Calculated properties

Formula, System, Method, Remark, Result
clean C54-TiSi2(001) slab, "Br atom (bonded to 2 Ti of the surface) of adsorbed atomic Br, surface coverage 0.64 nm⁻²", PBEsol ΔSCF on r2SCAN+rVV10 geometries, "its lab check passed, but had no case like this; the thin slab distorts; the surface is metastable, as it has a lower form; includes a rearrangement of the slab; a bond of the surface opens", "core-level Br 3d5/2 binding energy (from the Fermi level, calibrated to one measured line) 69.16 eV"
clean (111) surface of iridium, "Br atom (bonded to Si, and to Ir of the surface; one of 3 alike) of intact adsorbed SiBr4, surface coverage 0.98 nm⁻²", RPBE ΔSCF on r2SCAN+rVV10 geometries, "its lab check passed, but had no case like this; at best metastable, as a reacted form is lower", "core-level Br 3d5/2 binding energy (from the Fermi level, calibrated to one measured line) 68.80 eV"
clean (10-10)-oriented GaN surface, "Br atom (bonded to H, and to Ga of the surface) of intact adsorbed HBr, surface coverage 1.01 nm⁻²", PBEsol ΔSCF on r2SCAN+rVV10 geometries, "its lab check passed, but had no case like this; at best metastable, as a reacted form is lower", "core-level Br 3d5/2 binding energy (from the vacuum level of the adsorbate-free surface, calibrated to one measured line) 76.47 eV"
bare Rh(111), "Br atom (bonded to Ti, and to Rh of the surface) of intact adsorbed TiBr4, coverage 1.01 per nm²", r2SCAN ΔSCF on r2SCAN+rVV10 geometries, "its lab check passed, but had no case like this; partly dissociated, with a bond stretched by over 18%", "core-level Br 3d5/2 binding energy (from the Fermi level, calibrated to one measured line) 68.80 eV"